HgCd4TeSSe3 (Pm, no. 6) / B1WC (remark: doubtful: it includes the strain energy of another functional's geometry) / excess enthalpy over a mechanical mixture of R3m Cd4HgS2Se3 and R3m Cd4HgTe2Se3 0.388 meV/atom